formula  case  functional  remark  transition level above valence band of amorphous InGaZnO4 (0/-1) [eV]  transition level below conduction band of amorphous InGaZnO4 (0/-1) [eV]  transition level above valence band of amorphous SiO2 (0/-1) [eV]  transition level below conduction band of amorphous SiO2 (0/-1) [eV]  transition level above valence band of amorphous InGaZnO4 (-1/-2) [eV]  transition level below conduction band of amorphous InGaZnO4 (-1/-2) [eV]
interstitial O near the a-SiO2/a-InGaZnO4 interface (model 2)  interface 2, depth 1.1 Å into a-SiO2, CN(In) = 1 and CN(O) = 1 for charge +1, CN(In) = 3 for charge -2  HSE06 hybrid DFT  one site in one model; a metastable level; the glass itself may hold the carrier; includes a wider rearrangement of the stack; the defect moves or rebonds away from this site; not converged with the cell's size; this method missed its lab check  2.37  0.25  3.11  4.37  0.96  1.66